{"formula": "zinc blende ZnS doped with 33.3% Cd on the cation sites", "case": "stress-free, one quasi-random Zn32Cd16S48 cell", "xc": "r2SCAN+rVV10", "average Bader charge of Zn [e]": 0.97, "average Bader charge of Cd [e]": 0.93, "average Bader charge of S [e]": -0.95}
{"formula": "heavily doped Ge (Fd-3m) with Zn substituting for 1.56% of the host atoms (6.8×10²⁰ cm⁻³)", "case": "periodic array of neutral dopants, at the undoped r2SCAN lattice, no spin-orbit coupling, conduction band edge taken at L", "xc": "HSE06 on r2SCAN geometries", "remark": "this method missed its lab check", "hole conductivity effective mass [m_e]": 0.315, "Drude plasma frequency [eV]": 2.45}
{"formula": "wurtzite GaN", "sg": "P63mc", "case": "B on Ga's site next to Be on Ga's site, charge 0, Cs symmetry, local vibrational mode: the 5th highest of 11, in a phonon gap", "xc": "r²SCAN", "fraction of the mode's kinetic energy on one N atom 1.60 Å from the defect B atom": 0.23, "fraction of the mode's kinetic energy on one N atom 1.65 Å from the defect B atom": 0.14, "fraction of the mode's kinetic energy on one N atom 1.66 Å from the defect B atom": 0.13, "fractional contribution of the defect's boron atom to the kinetic energy of the mode": 0.11, "fraction of the mode's kinetic energy on one N atom 1.67 Å from the defect B atom": 0.10, "fractional contribution of the defect's beryllium atom to the kinetic energy of the mode": 0.08}
{"formula": "monoclinic hafnium(IV) oxide", "case": "O_i–H_i pair, net spin 1 μB at charge -2 and 0 μB at charge -3, in a metastable form at charge -2", "xc": "DD-r2SCAN", "remark": "one charge is never the lowest (negative U); the pair isn't bound at some charges; such barriers missed their lab check, and real ones can be far lower", "height of the crossing point above the initial-state minimum in the configuration coordinate diagram, electron capture at q = -2 [eV]": 0.16, "Marcus activation energy for electron capture by the defect in charge state -2 [eV]": 0.26}
{"formula": "diffusion of the interstitial O along the Σ3 (111)[1-10] symmetric tilt grain boundary in fluorite NiSi2", "xc": "r²SCAN", "remark": "not checked against measurements", "energy of the defect at the boundary minus that of the same defect in bulk NiSi2 [eV]": -1.71}
{"formula": "amorphous Ga-Zn oxide (Ga:Zn = 1:2)", "case": "O atom (neighbours Zn at 1.89 Å (which has 4 O), Zn at 2.02 Å (4 O), Zn at 2.07 Å (4 O), Zn at 2.16 Å (4 O)), defect-free, quenched sample 7, rearranged to a lower form, 1 eV broadening, energy scale calibrated to ZnO's measured peak", "xc": "LAK with a full core hole on r2SCAN geometries", "remark": "not checked against measurements; a learned potential made the glass", "O K-edge absorption intensity at the top of peak 1 of 4 (as a cross section) [Mb]": 0.98, "O K-edge absorption cross section at the 2nd of 4 peaks [Mb]": 0.84, "oxygen K-edge X-ray absorption cross section at peak 3 of 4 [Mb]": 0.50, "absolute height of the 4th of 4 oxygen K-edge XAS peaks [Mb]": 0.46}
{"formula": "sodium-substituted bulk Zn0.67Mg0.33O in the graphite-like hexagonal phase (sheets held planar, 8.33% of cations substituted, compensated by removing 4.17% of the oxygen)", "case": "stress-free, one quasi-random Zn28Mg16Na4O46 cell", "xc": "GGA-PBEsol", "remark": "not checked against measurements", "total energy relative to the wurtzite structure [meV per formula unit]": 47.5}
{"formula": "amorphous In-Zn mixed oxide with a molar In-to-Zn ratio of 1:3", "case": "O atom (bonded to 1 In and 3 Zn; 3.51 Å from the defect) at two interstitial H from a split H2 (charge 0; as one H on metal and a hydroxyl; the metals nearest to either H are Zn at 1.6 Å, Zn at 2.3 Å, Zn at 2.4 Å, Zn at 2.4 Å and Zn at 2.6 Å)", "xc": "LAK on r2SCAN geometries", "remark": "such values missed their lab check; a learned potential made the glass", "nuclear quadrupole coupling constant C_Q of ¹⁷O [MHz]": -2.25}
{"formula": "amorphous indium gallium zinc oxide with an atomic ratio of In:Ga:Zn = 1:3:6", "case": "Zn atom (bonded to 4 O; 3.59 Å from the defect) at an O vacancy holding one H (charge -1; as H on metal; the missing O was bonded to 2 Ga and 2 Zn; nearest metals Zn at 1.8 Å, Zn at 2.2 Å, Ga at 2.7 Å, Ga at 3.1 Å and Ga at 3.4 Å)", "xc": "r²SCAN", "remark": "such values missed their lab check; a learned potential made the glass; it may ionize in a larger cell; metals trap two of the electrons, and in HSE06 such forms are almost never as stable as charge +1", "⁶⁷Zn quadrupole coupling constant (C_Q) [MHz]": -14.8, "quadrupole asymmetry parameter η": 0.66}
{"formula": "bare Mo(110) surface", "case": "band of the skeletal bend at CH bonded to two C and three Mo (the 2nd highest in wavenumber of 5 such; 2 modes per cell) at the reacting site after the step Pt(MeCp)Me3 → Pt(MeCp)Me2* + Me*, 1.1 nm² cell", "xc": "rev-vdW-DF2", "remark": "not checked against measurements; other bonds also changed, which the equation doesn't show; the product may have lower forms", "IR band intensity per simulation cell (electric field along the surface normal) [km/mol]": 2.1}
{"formula": "amorphous In-Ga oxide (In:Ga = 2:1)", "case": "O atom (neighbours Ga at 1.89 Å (which has 4 O), Ga at 1.94 Å (4 O), In at 2.39 Å (6 O); 3.24 Å from the defect) at an O vacancy (charge 0; the missing O was bonded to 1 In and 2 Ga; nearest metals In at 1.7 Å, Ga at 1.8 Å, Ga at 2.5 Å, Ga at 3.3 Å and In at 3.4 Å)", "xc": "LAK with a full core hole on r2SCAN geometries", "remark": "such values missed their lab check; a learned potential made the glass; includes a lasting rearrangement of the glass", "O K-edge absorption onset shift relative to the same atom without the defect [eV]": 0.41, "shift in the center of gravity of the O K-edge absorption relative to the same atom without the defect [eV]": -0.31}
{"formula": "alpha-cristobalite SiO2 (101) surface carrying 4.9 × 10¹⁴ single silanols/cm²", "case": "band of the O-H stretch of weakly hydrogen-bonded OH bonded to Mg and Si (one mode per cell) at the reacting site after the step Mg-O-H* + HfCl4 → Mg-O-HfCl3* + HCl (earlier: MgCp2 binds at O-H and loses Cp as CpH, then H2O replaces the grafted group's Cp with OH, releasing CpH), 1.6 nm² cell", "xc": "GGA-PBEsol", "remark": "not checked against measurements; the product may have lower forms", "IR band intensity per simulation cell (electric field along the surface normal) [km/mol]": 420}